First-principles data

Compound & Symmetry & Case & Method & Result \\
\hline
cubic CrCu$_{4}$In & F-43m & - & DFT (LDA) & N(E) within ~0.2 eV of E$_{F}$ 0.434 states/eV per atom; spin polarisation near the Fermi level 24.07 %; maximum site-projected spin moment 3.015 μB \\
rhombohedral Sc$_{2}$Co$_{3}$Ga & R-3m & uniaxial strain ∥ [1-100]: +1% & r2SCAN+rVV10 & N(E) within ~0.2 eV of E$_{F}$ 1.111 states/eV per atom; strain energy 0.803 meV atom⁻¹; axial stress under uniaxial loading (tensile positive) 1.888 GPa \\
trigonal Hf$_{2}$Ti$_{2}$As & P-3m1 & - & HSEsol & N(E) within ~0.2 eV of E$_{F}$ 0.471 states/eV per atom \\
orthorhombic TlInS & Cmcm & - & DFT (LDA) & N(E) within ~0.2 eV of E$_{F}$ 0.198 states/eV per atom \\